Calculated properties

We ran MACE-MPA-0 (machine-learned potential) on monoclinic PtNi$_{3}$GeSi$_{3}$ [Pm] (biaxial ε$_{∥}$ = +2.4%, (001) plane) and found that its energy relative to the unstrained cell is 9.802 meV/atom and its mean in-plane stress, positive in tension is 4.734 GPa. We ran SevenNet-l3i5 (machine-learned potential) on beta-Si$_{3}$N$_{4}$ (uniaxial strain ∥ [0001]: -1%) and found that its energy relative to the unstrained cell is 1.557 meV/atom and its uniaxial stress, positive in tension is -4.734 GPa.